Calculated properties

| Formula | Symmetry | Case | Theory | Remark | Surface energy σ [J m⁻²] |
|---|---|---|---|---|---|
| monoclinic Ni6PdFe3 | P2_1/m | (100)-oriented surface, 12.6 Å film | PET-OMat-S (machine-learned potential) | - | 2.16 |
| cubic PtRhGe | F-43m | (110)-oriented surface, 10.1 Å film | DFT (LDA) | doubtful: it includes the strain energy of another functional's geometry | 1.92 |
| tetragonal Sc2N | I4_1/amd | (001)-oriented surface, 11.8 Å film | SCAN+rVV10 | doubtful: it includes the strain energy of another functional's geometry | 1.46 |
| tetragonal ordered Sr0.75Ca0.25S | P4/mmm | (110)-oriented surface, 11.8 Å film | DFT-PBEsol | - | 0.43 |
| cubic Zn2ZrY | Fm-3m | (110)-oriented surface, 9.6 Å film | BEEF-vdW | doubtful: it includes the strain energy of another functional's geometry | 1.31 |
| orthorhombic Co3Fe2Mn | Cmmm | (100)-oriented surface, 8.3 Å film | MEAM (force field) | - | 2.23 |
| tetragonal Cu5Ni4 | I4/mmm | (100)-oriented surface, 11.2 Å film | r2SCAN+rVV10 | doubtful: it includes the strain energy of another functional's geometry | 2.37 |
| tetragonal RhZrMg2 | I4/mmm | (100)-oriented surface, 6.4 Å film | DFT-PBEsol | - | 1.33 |
| tetragonal AlZn2Sc2 | P4/mbm | (100)-oriented surface, 6.7 Å film | SG4 | doubtful: it includes the strain energy of another functional's geometry | 1.59 |
| BiInSe3 | Pnma | (100) surface, 14.7 Å film | DFT-HSE06 | - | 0.29 |
| tetragonal In5AgAu3 | I-4m2 | (100)-oriented surface, 9.2 Å film | vdW-DF3-opt2 | doubtful: it includes the strain energy of another functional's geometry | 0.72 |
| tetragonal PtLaAs | I4_1md | (110)-oriented surface, 5.9 Å film | r2SCAN+SOC | doubtful: it includes the strain energy of another functional's geometry | 0.96 |
| tetragonal Cu2Pt3Mo | P4/mmm | (101)-oriented surface, 10.7 Å film | DFT-r2SCAN | doubtful: the cell, or its vacuum, may be too small for this result | 2.19 |
| PtSbAs | P213 | (001) surface, 15.6 Å film | WC | doubtful: it includes the strain energy of another functional's geometry | 1.03 |
| tetragonal NbTiGe | P4/nmm | (100)-oriented surface, 10.8 Å film | DFT-HSE06 | doubtful: it includes the strain energy of another functional's geometry | 2.31 |
| Ba7Sr4Ca | P-3m1 | (10-10) surface, 5.8 Å film | DFT (LDA) | doubtful: it includes the strain energy of another functional's geometry | 0.66 |